DFT results

formula & system & functional & remark & result \\
\hline
gaseous ZrF2(OH) & name: difluoro(hydroxo)zirconium & binary-encounter-Bethe (BEB) theory on Hartree-Fock orbitals with an ωB97M-V threshold & not checked against measurements; Hartree-Fock's electronic state may differ from DFT's & σ$_{ion}$ (total, electron impact, 8 eV) 0.0589 Å²; σ$_{ion}$ (total, electron impact, 10 eV) 0.336 Å²; σ$_{ion}$ (total, electron impact, 12 eV) 0.581 Å²; σ$_{ion}$ (total, electron impact, 15 eV) 0.931 Å²; σ$_{ion}$ (total, electron impact, 20 eV) 2.06 Å²; σ$_{ion}$ (total, electron impact, 30 eV) 4.24 Å² \\
amorphous oxide with a metal composition of In:Ga:Zn = 3:1:2 & In atom (bonded to 6 O at 2.14 to 2.29 Å), non-defective cell, melt-quench realization 4 & LAK on r2SCAN geometries & such values missed their lab check, which had only other elements; a learned potential made the glass & quadrupole coupling constant C_Q of ¹¹⁵In 163 MHz \\
the gas-phase reaction AlHMe2 + HF → AlMe2F + H2 & - & transition-state theory on r2SCAN-D4//ωB97M-V & not checked against measurements; the reactants first form a complex; the barrier from the reactants' complex may be much higher; at the collision or kT/h limit & lg(k′/s⁻¹) at 200 °C and 100 Pa coreactant partial pressure, pseudo-first-order 7.0; lg(k′/s⁻¹) at 300 °C and 100 Pa coreactant partial pressure, pseudo-first-order 7.0; lg(k′/s⁻¹) at 400 °C and 100 Pa coreactant partial pressure, pseudo-first-order 6.9 \\
cleavage of hydrogen from surface-bound SiH$_{3}$N(CH$_{3}$)$_{2}$, with SiH$_{2}$N(CH$_{3}$)$_{2}$ and H both staying adsorbed, on NbSi$_{2}$(10$\bar{1}$2) terminated by silicon & - & rev-vdW-DF2 & this method missed its lab check; it probably has a faster way to split & energy barrier for the surface reaction from the adsorbed initial state 0.06 eV; apparent activation energy relative to the gas-phase reactant -1.64 eV \\
Cu/Cu via interface, fcc (001) on both sides, with 15.6 O atoms/nm² at the interface & lower layer first, close-packed rows parallel & r2SCAN + Landauer transport & this method missed its lab check on sharp joins of pure metals; an idealized interface; it has moments that may be an artifact; a lower structure may exist & resistance–area product (RA) 3.88 fΩ m²; ⟨R⟩, average electron reflection probability 81.2 %; Landauer conductance per unit cross-sectional area 0.2093 ×10¹⁵ S/m² \\
amorphous InGaZnO4 & O atom (bonded to 1 In and 2 Ga; 3.04 Å from the defect) at interstitial H (charge -1; as a hydroxyl; nearest metals Ga at 2.4 Å, Ga at 2.6 Å, Zn at 2.9 Å, In at 2.9 Å and Zn at 3.0 Å) & HSE06 on r2SCAN geometries & such values missed their lab check; a learned potential made the glass; it may ionize in a larger cell; metals trap two of the electrons, and in HSE06 such forms are almost never as stable as charge +1; includes a lasting rearrangement of the glass & ¹⁷O C_Q 5.30 MHz \\
GaN(0001) with H background coverage around the reaction site & reaction NH2* + H* → NH* + H2(g) (elimination from an adsorbed fragment; the group's H leaves with the other site's H) at two neighbouring top atoms (Ga-NH2 and Ga-H), θ_H = 0.75 ML, cell area 1.05 nm² & r2SCAN+rVV10 & the surface rearranged as it relaxed & R(H-H) in the transition-state geometry, new bond 0.81 Å; R(N-H) in the transition-state geometry, bond broken 1.91 Å; R(Ga-H) in the transition-state geometry, bond broken 1.98 Å; lower bound on the TS imaginary frequency 452 cm^-1 \\
W(110) with adsorbed AlBr & - & detailed balance with unit sticking on RPBE//rev-vdW-DF2 & the same calculation in rev-vdW-DF2 missed its lab check on binding energies & lg(k$_{des}$/s⁻¹) at T = 200 °C -10.2; lg(k$_{des}$/s⁻¹) at T = 300 °C -5.7; lg(k$_{des}$/s⁻¹) at T = 400 °C -2.6 \\